ZrSn3Te8 (space group #166) / GGA-PBEsol / density of states within about 0.4 eV of the Fermi energy: 0.616 states/eV per atom
Zr4Al2CN (space group #164), neutral Al vacancy, simulation box of 32 atoms / GGA-PBEsol / density of states within about 0.4 eV of the Fermi energy: 0.467 states/eV per atom
Ti (space group Fm-3m), Zn substituting for Ti, 1 in 27 / GGA-PBE / density of states within about 0.4 eV of the Fermi energy: 1.608 states/eV per atom
InBP2 (space group #160), neutral P self-interstitial, simulation box of 28 atoms / LDA / density of states within about 0.4 eV of the Fermi energy: 0.129 states/eV per atom
TiNbSi4 (space group #38), neutral Si vacancy (site 2 of 4), simulation box of 30 atoms / GGA-PBE / density of states within about 0.4 eV of the Fermi energy: 0.339 states/eV per atom
MnFe2Pd4Ni5 (space group #25) / GGA-PBE / density of states within about 0.4 eV of the Fermi energy: 0.802 states/eV per atom / spin polarization around the Fermi energy: -43.46 % / largest atomic spin magnetic moment: 3.497 μB
NbWCN (space group #25), neutral C vacancy, simulation box of 32 atoms / r2SCAN+SOC / density of states within about 0.4 eV of the Fermi energy: 0.205 states/eV per atom
rock-salt HgS / GGA-PBEsol (remark: doubtful) / density of states within about 0.4 eV of the Fermi energy: 0.363 states/eV per atom
Na4Fe3ZnAs4 (space group #25), Pb replacing As (next to 3 Fe and 1 Zn), doped with 25% lead / GGA-PBE / density of states within about 0.4 eV of the Fermi energy: 0.615 states/eV per atom / spin polarization around the Fermi energy: -27.40 % / net spin magnetization integrated over the cell: 7.914 μB / largest atomic spin magnetic moment: 2.629 μB
K (space group #229) / GGA-PBEsol / density of states within about 0.4 eV of the Fermi energy: 0.766 states/eV per atom / direction-averaged ω_p: 4.281 eV / bulk resistivity × MFP, directional mean: 21.30 10⁻¹⁶ Ω m²; vs lab value: plasma energy 3.72 eV (bcc, optical)
ordered TiSi0.5Ge0.5 (space group #11), neutral Ti vacancy (site 4 of 4), simulation box of 32 atoms / LDA / density of states within about 0.4 eV of the Fermi energy: 0.490 states/eV per atom
In2Ga4P3Sb3 (space group #25), Sn replacing In, 1 out of 4 / r2SCAN+SOC (remark: doubtful) / density of states within about 0.4 eV of the Fermi energy: 0.155 states/eV per atom
CuSe2 (space group #58), S replacing Se, doped with 12.5% sulfur / GGA-PBEsol / density of states within about 0.4 eV of the Fermi energy: 0.495 states/eV per atom
SnSi4C3Ge2 (space group #8), neutral Ge-on-Si antisite defect (site 2 of 4), simulation box of 30 atoms / r2SCAN+D3(BJ) / density of states within about 0.4 eV of the Fermi energy: 0.114 states/eV per atom
HfMoAs2 (space group #44) / r²SCAN (remark: doubtful: the average over energy may be far from the value at the Fermi level itself, and can even change the other way) / density of states within about 0.4 eV of the Fermi energy: 0.235 states/eV per atom
InGaNAs (space group #156), Ge replacing N, at a (0001) biaxial strain of +2.4% (ordered structure's axes), site fraction 1/9 / GGA-PBEsol / density of states within about 0.4 eV of the Fermi energy: 0.270 states/eV per atom